{"formula": "Ba2KNb3O9", "sg": "P-3m1", "xc": "WC", "formation energy per atom [eV per atom]": -2.98}
{"formula": "AlAs5In6Sb2", "sg": "Cm", "xc": "PBEsol", "formation energy per atom [eV per atom]": -0.17}
{"formula": "CdMgSSe", "sg": "Pmm2", "xc": "LDA", "formation energy per atom [eV per atom]": -0.94}
{"formula": "O4SiZr", "sg": "F-43m", "xc": "PBEsol", "remark": "doubtful: it includes the strain energy of another functional's geometry", "formation energy per atom [eV per atom]": -3.00, "measured": "O4SiZr (zircon, I41/amd): formation enthalpy = -2034.2 kJ/mol (298 K)"}
{"formula": "B2NP", "sg": "P-6m2", "xc": "LDA", "formation energy per atom [eV per atom]": 0.04}
{"formula": "Sr2MgMoO6", "sg": "I4/m", "xc": "LDA", "remark": "doubtful: it includes the strain energy of another functional's geometry", "formation energy per atom [eV per atom]": -3.01}
{"formula": "orthorhombic O3PbZr", "xc": "r2SCAN", "formation energy per atom [eV per atom]": -2.77}
{"formula": "B5InN3P3", "sg": "P3m1", "xc": "rev-vdW-DF2", "formation energy per atom [eV per atom]": 0.36}
{"formula": "CoCu", "sg": "Fd-3m", "xc": "LDA", "remark": "doubtful: it includes the strain energy of another functional's geometry", "formation energy per atom [eV per atom]": 0.14}
{"formula": "MoNb7N8", "sg": "Pmmm", "xc": "BLYP", "remark": "doubtful: it includes the strain energy of another functional's geometry", "formation energy per atom [eV per atom]": -0.72}
{"formula": "Pb5S2Se2Te", "sg": "Amm2", "xc": "PET-OMAD-S (machine-learned potential)", "formation energy per atom [eV per atom]": -0.48}
{"formula": "Mn2O6ScY", "sg": "P-3m1", "xc": "PBEsol", "formation energy per atom [eV per atom]": -2.67}
{"formula": "AlAsBiP", "sg": "Cc", "xc": "PET-OMat-S (machine-learned potential)", "formation energy per atom [eV per atom]": -0.12}
{"formula": "VIr2NbO8", "sg": "Imm2", "xc": "LDA", "formation energy per atom [eV per atom]": -2.13}
{"formula": "ordered AgCl0.5Br0.5", "sg": "Amm2", "xc": "r2SCAN", "remark": "doubtful: it includes the strain energy of another functional's geometry", "formation energy per atom [eV per atom]": -0.53}
{"formula": "In2AsSb", "sg": "P3m1", "xc": "PBE+D3", "formation energy per atom [eV per atom]": -0.16}
{"formula": "phenacite-type Ge3N4", "xc": "PBE+D3", "remark": "doubtful: it includes the strain energy of another functional's geometry", "formation energy per atom [eV per atom]": -0.08, "measured": "Ge3N4 (phase not stated): formation enthalpy = -15.1 kcal/mol, or -0.0935 eV/atom (298 K)"}
{"formula": "CdCu2O4Si", "sg": "P-3m1", "xc": "PBEsol", "formation energy per atom [eV per atom]": -0.87}
{"formula": "CoNiRuSi6", "sg": "I4mm", "xc": "r2SCAN", "formation energy per atom [eV per atom]": -0.37}
{"formula": "Hf2O7Pb3", "sg": "I4/mmm", "xc": "PBEsol", "formation energy per atom [eV per atom]": -2.34}
{"formula": "BaO6SrZr2", "sg": "P4/mmm", "xc": "r2SCAN", "remark": "doubtful: it includes the strain energy of another functional's geometry", "formation energy per atom [eV per atom]": -3.61}
{"formula": "LaSr", "sg": "P-6m2", "xc": "AM05", "formation energy per atom [eV per atom]": 0.11}
{"formula": "Au5Sr", "sg": "P6/mmm", "xc": "MACE-MPA-0 (machine-learned potential)", "formation energy per atom [eV per atom]": -0.45}
{"formula": "Ni3Pd", "sg": "P-6m2", "xc": "PBE", "formation energy per atom [eV per atom]": 0.09}